Calculated properties

[DD-r2SCAN] monoclinic hafnium oxide, S-on-O substitution, oxygen site having 3 hafnium neighbours, mean distance 2.08 Å, excess of spin-up over spin-down worth 0 μB at charge +4 and 1 μB at charge +3, charge +3 relaxed to a metastable form (remark: it has rearranged away from the named sites; the same atoms are lower as another defect; a lower electronic state was found; one charge is never the lowest (negative U); the host also self-traps holes; such values missed their lab check): vertical valence-band-to-defect transition energy, initial charge +4 = 4.41 eV